compound	system	functional	remark	lg(k_des/s⁻¹), molecular desorption, T = 150 °C
TiN (100), bare	(ethylcyclopentadienyl)(pyrrolyl)ruthenium adsorbed on a full inhibitor layer of acetylacetone (enol) (bound by Hacac → C5H7O2* + ½ H2; 3.4 per nm²), less one molecule per cell,, 1.78 nm² periodic slab model	transition-state theory on rev-vdW-DF2//r²SCAN+rVV10	not checked against measurements; with estimated vibrations	12.4